Calculated properties

With DFT-r2SCAN, we obtain for GaAs3O9 (Cc, monoclinic) (remark: signs depend on the cell's orientation) a piezoelectric stress coefficient e31 of 0.01 C/m², a piezoelectric stress coefficient e32 of -0.16 C/m², a piezoelectric stress coefficient e33 of 0.06 C/m² and a piezoelectric stress coefficient e35 of 0.11 C/m².
With r²SCAN+rVV10 and r²SCAN, we obtain for Ag3InAl2Se6 (I-4, tetragonal) (remark: signs depend on the cell's orientation) a piezoelectric stress coefficient e14 of -0.33 C/m², a piezoelectric stress coefficient e15 of 0.01 C/m², a piezoelectric stress coefficient e31 of 0.02 C/m² and a piezoelectric stress coefficient e36 of -0.14 C/m².
With DFT-r2SCAN, we obtain for HgZn2S3 (Fdd2, orthorhombic) (remark: signs depend on the cell's orientation) a piezoelectric stress coefficient e15 of -0.29 C/m², a piezoelectric stress coefficient e24 of 0.32 C/m², a piezoelectric stress coefficient e31 of -0.33 C/m², a piezoelectric stress coefficient e32 of 0.30 C/m² and a piezoelectric stress coefficient e33 of -0.01 C/m².
With DFT-r2SCAN, we obtain for Ag2HgGeSeS3 (Cm, monoclinic) (remark: signs depend on the cell's orientation) a piezoelectric stress coefficient e11 of -0.07 C/m², a piezoelectric stress coefficient e12 of 0.45 C/m², a piezoelectric stress coefficient e13 of 0.24 C/m², a piezoelectric stress coefficient e15 of 0.35 C/m², a piezoelectric stress coefficient e24 of -0.41 C/m² and a piezoelectric stress coefficient e26 of 0.05 C/m².
With DFT-r2SCAN, we obtain for ScNbO4 (Pnc2) (remark: signs depend on the cell's orientation) a piezoelectric stress coefficient e15 of 0.31 C/m², a piezoelectric stress coefficient e24 of 2.33 C/m², a piezoelectric stress coefficient e31 of 0.54 C/m², a piezoelectric stress coefficient e32 of 0.95 C/m² and a piezoelectric stress coefficient e33 of 1.27 C/m².
With DFT-r2SCAN, we obtain for Ti2Ni2GaBi (I-42d) (remark: signs depend on the cell's orientation) a piezoelectric stress coefficient e14 of 0.51 C/m² and a piezoelectric stress coefficient e36 of 0.61 C/m².
Calculations on BaAg2SnTe3S (P1, triclinic) with r²SCAN+rVV10 and r²SCAN (remark: signs depend on the cell's orientation) yield a piezoelectric stress coefficient e11 of -0.34 C/m², a piezoelectric stress coefficient e12 of 0.02 C/m², a piezoelectric stress coefficient e13 of 0.27 C/m², a piezoelectric stress coefficient e14 of 0.10 C/m², a piezoelectric stress coefficient e15 of -0.16 C/m² and a piezoelectric stress coefficient e16 of -0.26 C/m².
Calculations on CdZn4Se5 (R3m) with DFT-r2SCAN (remark: signs depend on the cell's orientation) yield a piezoelectric stress coefficient e15 of -0.04 C/m², a piezoelectric stress coefficient e22 of -0.02 C/m², a piezoelectric stress coefficient e31 of -0.02 C/m² and a piezoelectric stress coefficient e33 of 0.03 C/m².
Calculations on GaAlP2 (R3m) with DFT-r2SCAN (remark: signs depend on the cell's orientation) yield a piezoelectric stress coefficient e15 of 0.05 C/m², a piezoelectric stress coefficient e22 of 0.06 C/m², a piezoelectric stress coefficient e31 of 0.04 C/m² and a piezoelectric stress coefficient e33 of -0.07 C/m².
Calculations on Bi3GaS6 (Cmc21, orthorhombic) with r²SCAN+rVV10 and r²SCAN (remark: signs depend on the cell's orientation) yield a piezoelectric stress coefficient e15 of -1.43 C/m², a piezoelectric stress coefficient e24 of -0.86 C/m², a piezoelectric stress coefficient e31 of -1.10 C/m², a piezoelectric stress coefficient e32 of -1.14 C/m² and a piezoelectric stress coefficient e33 of 0.55 C/m².
With DFT-r2SCAN, we obtain for Cu2C5NH4SCl (Pc) (remark: signs depend on the cell's orientation) a piezoelectric stress coefficient e31 of 0.01 C/m², a piezoelectric stress coefficient e32 of 0.07 C/m², a piezoelectric stress coefficient e33 of 0.04 C/m² and a piezoelectric stress coefficient e35 of 0.04 C/m².
With r²SCAN+rVV10 and r²SCAN, we obtain for HgAsP (R3m, rhombohedral) (remark: signs depend on the cell's orientation) a piezoelectric stress coefficient e15 of -0.01 C/m², a piezoelectric stress coefficient e22 of 0.10 C/m², a piezoelectric stress coefficient e31 of -0.02 C/m² and a piezoelectric stress coefficient e33 of 0.07 C/m².